First-principles data

compound; symmetry; case; theory; remark; result
VTi3O8; Cm, monoclinic; +1% (001) biaxial strain, out-of-plane dimension fixed; MACE-MPA-0 (machine-learned potential); -; "E(ε) − E(0) 2.395 meV per atom; average in-plane stress (tensile positive) 3.221 GPa"
WTiS2Se2; P-6m2, hexagonal; -; GFN1-xTB (tight binding); -; incompressibility 58 GPa
Sn3HfSe8; P-3m1, trigonal; -; PBE0; -; computed minimum direct energy gap 1.473 eV
FeLiNa3O3; Cc, monoclinic; -; PBE+U; -; "lattice parameter along the a axis 10.68 Å; b-axis lattice constant 5.650 Å; c lattice constant 8.385 Å; conventional unit cell angle β 116.7 °"
hcp Au; P6_3/mmc, hexagonal; ε_biax = -0.8% in the (11-20) plane; PBE+D3; doubtful; E(ε) − E(0) -0.412 meV per atom
Li4SrSe2Br2; P4/mmm; -; PET-OMAD-S (machine-learned potential); -; mean atomic volume 25 Å3/atom
FeMnKF6; C2/c, monoclinic; -; PBE+U; -; net magnetic moment μ 0.0 Bohr magnetons per atom
GaInTeSe; P2/m, monoclinic; -; GGA-PBEsol; -; N(E) within ~0.4 eV of EF 0.373 states/eV per atom
MgCdSe2; P3m1, trigonal; -; PBE0@PBE; -; computed energy gap 2.8 eV
TiTa5C6; Cmmm, orthorhombic; -1.5% [100] uniaxial strain; GGA-PBEsol; -; "lattice parameter along the a axis 4.356 Å; c lattice constant 4.435 Å; mass density 13.28 g/cm³; average distance from each atom to its closest neighbor 2.178 Å; mean transverse normal strain 0.258 %"
NaCuClI; P4/mmm; -; WC; -; N(E) within ~0.2 eV of EF 0.123 states/eV per atom
Ge3As4; P31c, trigonal; -; GGA-PBEsol; -; mean atomic volume 24 Å3/atom